DFT results

crystal, symmetry, case, functional, DOS within ~0.2 eV of EF [states/eV per atom], strain-induced change in total energy [meV/atom], uniaxial stress σ (positive in tension) [GPa]
B4 Cr1, "Immm, orthorhombic", under uniaxial strain of +1.6% in the [100] direction, hybrid DFT (HSE06), 0.079, 2.818, 7.624